Computed values

We ran LDA on hexagonal Pd₃Nb₄ (P6/mmm) and found that its DOS within ~0.2 eV of EF is 0.856 states/eV per atom.

When monoclinic Sn₆H₁₈F₂N₂Pd (C2/m) (under 1.5 GPa pressure) is calculated with rVV10, the cell volume per atom is 13 Å^3/atom.

We ran GGA-PBEsol on CuAl2PSe2 (I-4m2) (remark: doubtful) and found that its orientationally averaged electronic relative permittivity εr,∞ is 8.289 and its n∞ (orientational average) is 2.879.

We ran PET-OMat-S (machine-learned potential) on trigonal InAu₂PdCo (P3m1) and found that its ΔHf is 0.0 eV atom⁻¹.

We ran HSE06+D3(BJ) on monoclinic CH₇N₇O₄ (Pc) (remark: doubtful: the cell isn't fully relaxed) and found that its conduction-band effective mass is 6.24 m_0.

We ran MACE-MPA-0 (machine-learned potential) on K2H4CoS2O10 (P-1) and found that its G_VRH is 12.98 GPa, its Hill-averaged Young's modulus is 33.73 GPa, its Poisson's ratio (Voigt–Reuss–Hill average) is 0.299, its longitudinal wave speed cL in a polycrystal is 4.195 km/s, its isotropic aggregate VS is 2.244 km/s and its θD^el is 322.5 K.

When rhombohedral ReSrF₆ (R-3m) (lattice fixed to that of BaReF₆) is calculated with PBEsol+SOC, the maximum site-projected spin moment is 2.371 μB and the maximum magnitude of the site-projected orbital moment is 0.119 μB.

We ran GGA-PBEsol on Hg3Cd5S7Se (P3m1) and found that its cell volume per atom is 25 Å^3/atom.

We ran GGA-PBEsol on cubic PbIrNb (F-43m) (remark: doubtful) and found that its hole conductivity effective mass (directional harmonic mean) is 0.709 m_0.

We ran HSE on orthorhombic MgZnSe₂ (Pmc2₁) and found that its cell volume per atom is 25 Å^3/atom.

We ran GFN1-xTB (tight binding) on monoclinic B₅P₃As₂ (C2) and found that its lowest zone-center optical phonon frequency (negative if imaginary) is 213.4 1/cm.

When Fe8S4TeSe3 (I4mm) (+1.2% uniaxial strain along [100]) is calculated with PBEsol+DMFT, the largest paramagnetic-state d-shell local moment at long times is 0.374 μB and the maximum equal-time d-shell moment is 1.852 μB.